Computed values

We ran r2SCAN+rVV10 on SiH2(NHtBu)2 adsorbed on fluorinated α-Al2O3(0001), with 15.3 bridging F per nm² (not dissociated, surface concentration 0.73E14 cm-2) and found that its Bader net charge on the adsorbed molecule or its fragments is 0.04 e and its E_vac(after adsorption) − E_vac(before adsorption) is -0.03 eV. When TaCp(CO)3 adsorbed on Al-terminated Al3Ta(110) is calculated with rev-vdW-DF2, the net adsorbate charge (Bader partitioning of the electron density) is -2.32 e, the adsorbate-induced work function change, one adsorbate per 1.86 nm² is -0.02 eV and the upper end of the adsorbate's harmonic vibrational spectrum is 3157 cm^-1. When MoCl5/CoSi2(111), clean surface, Si-Co-Si trilayer termination (not dissociated, surface concentration 0.91E14 cm-2) is calculated with r2SCAN+rVV10 (remark: at best metastable, as a reacted form is lower in r2SCAN+rVV10), the Bader net charge on the adsorbed molecule or its fragments is -1.56 e, the Φ(with adsorbate) − Φ(without adsorbate) is 0.36 eV and the absolute Hirshfeld spin moment of the adsorbate is 2.53 μ_B. We ran r2SCAN+rVV10 on SiMe3(NMe2) adsorbed on fluorinated anatase TiO2(101), with 5.2 terminal F and 5.2 bridging F per nm² (not dissociated, surface concentration 0.86E14 cm-2) (remark: the gap nearly closes, so it's sensitive to the cell and method) and found that its Bader net charge on the adsorbed molecule or its fragments is 0.55 e, its E_vac(after adsorption) − E_vac(before adsorption) is -1.83 eV and its absolute Hirshfeld spin moment of the adsorbate is 0.52 μ_B. When Al(CH3)Cl_ads on molybdenum (111) is calculated with rev-vdW-DF2 (remark: some starts fell apart, so it may be short-lived), the net adsorbate charge (Bader partitioning of the electron density) is -0.14 e, the adsorbate-induced work function change, one adsorbate per 1.2 nm² is -0.03 eV and the upper end of the adsorbate's harmonic vibrational spectrum is 2961 cm^-1. We ran rev-vdW-DF2 on Ru(cyclo[CCHCHCHCHCH])(chd) adsorbed on Ru(10-11) (chd: 1,3-cyclohexadiene) and found that its net adsorbate charge (Bader partitioning of the electron density) is -0.44 e, its adsorbate-induced work function change, one adsorbate per 1.59 nm² is -0.95 eV and its upper end of the adsorbate's harmonic vibrational spectrum is 3087 cm^-1. When a CH3CH2CHC adsorbate on γ-phase TiAl(110) with Al termination is calculated with rev-vdW-DF2, the net adsorbate charge (Bader partitioning of the electron density) is -2.02 e, the adsorbate-induced work function change, one adsorbate per 1.37 nm² is -0.12 eV and the upper end of the adsorbate's harmonic vibrational spectrum is 3008 cm^-1. We ran r2SCAN+rVV10 on Mo(NMe2)4 adsorbed on bare RuO2(110) (not dissociated, surface concentration 0.85E14 cm-2) (remark: the slab's magnetism is unchecked; the slab's magnetism is probably much exaggerated; at best metastable, as a reacted form is lower in r2SCAN+rVV10) and found that its Bader net charge on the adsorbed molecule or its fragments is 1.11 e, its Φ(with adsorbate) − Φ(without adsorbate) is -1.72 eV and its absolute Hirshfeld spin moment of the adsorbate is 0.01 μ_B.